Computed values

Within DD-PBE0 on HSE06 geometries, F on C's site next to Sc on Si's site in 4H-SiC (P63mc) (4H polytype, charge -1, spin 1/2, on the hexagonal site of Si and the quasi-cubic site of C, about Cs symmetry, nucleus: Si with 4 C at 1.88 to 1.90 Å, 5.18 Å from the atom with the most spin, mean of 2 alike) is found to have a ∫(ρ↑ − ρ↓) dV over the atom's Voronoi cell of 0.021 electrons.

Within binary-encounter-Bethe (BEB) theory on G0W0 levels//ωB97X-D3(BJ), gaseous Se(OEt) (name: ethoxoselenium) (remark: not checked against measurements) is found to have a Maxwellian-averaged ionization rate coefficient at an electron temperature of 2 eV of 4.4e-16 m³/s, a Maxwellian-averaged ionization rate coefficient at an electron temperature of 3 eV of 3.1e-15 m³/s, a Maxwellian-averaged ionization rate coefficient at an electron temperature of 5 eV of 1.8e-14 m³/s and a Maxwellian-averaged ionization rate coefficient at an electron temperature of 10 eV of 8.6e-14 m³/s.

In on Ge's site next to a vacancy of Ge in diamond-cubic Ge (Fd-3m) (at the measured lattice, charge 0, spin 1/2, about C2h symmetry, nucleus: Ge with 4 Ge at 2.45 to 2.48 Å, 4.16 Å from the atom with the most spin, mean of 2 alike) was studied in HSE06 (remark: probably depends on the cell's size; sensitive to the k-mesh; rough, as it's sensitive to the k-mesh; the isotropic part lacks core polarization), where its isotropic hyperfine coupling A_iso of the ⁷³Ge nucleus equals -12.1 MHz and its ⁷³Ge dipolar hyperfine constant T (A∥ = a_iso + 2T) equals -0.82 MHz.

A substitutional Ti impurity at the Zr site in monoclinic ZrO2 (charge -1, spin 1/2, about C1 symmetry, nucleus: Zr with 7 O at 2.06 to 2.29 Å, 3.43 Å from the atom with the most spin) was studied in HSE06 (remark: not checked against measurements), where its ⁹¹Zr nuclear quadrupole coupling constant (NQCC) equals -20.5 MHz and its asymmetry parameter η equals 0.34.